Simulation summary

Crystal, Space group, Functional, Remark, Alloy formation enthalpy from the Cmc21 parent compounds Sr2Nb2O7 and Sr2Sb2O7 [meV atom⁻¹]
Sr2NbSbO7, "Cm, No. 8", hybrid DFT (HSE06), doubtful: it includes the strain energy of another functional's geometry, -11.76
Sr4Nb3SbO14, Cm, hybrid DFT (HSE06), doubtful: it includes the strain energy of another functional's geometry, -5.693
Sr4NbSb3O14, "Cm, No. 8", SOGGA11, doubtful: it includes the strain energy of another functional's geometry, -8.442